Task: estimate the transition-state theory on rev-vdW-DF2//r2SCAN+rVV10 (no better than guessing on published processes) result for the initial uptake of (diisopropylamino)silane after the inhibitor (dimethylamino)trimethylsilane (100 Pa; a layer with a one-molecule gap in each cell wherever it stays) on clean W(110) vs. a-Si<sub>3</sub>N<sub>4</sub> bearing 4.3 NH<sub>2</sub>/nm² and 4.3 NH/nm² (precursor at 10 Pa) (remark: this method missed its lab check on sticking probabilities; first steps on ideal surfaces, not a film's selectivity; one patch of a glass that a learned potential made; the slab has a lower form; this approach missed its lab check on selectivity; uptake on Si3N4 may be too low; uptake on W(110) may be too high).
Answer: log10 of the uptake rate on W(110) over that on Si3N4 (150 °C) 13.3, log10 of the uptake rate on W(110) over that on Si3N4 (250 °C) 12.0 and log10 of the uptake rate on W(110) over that on Si3N4 (350 °C) 11.1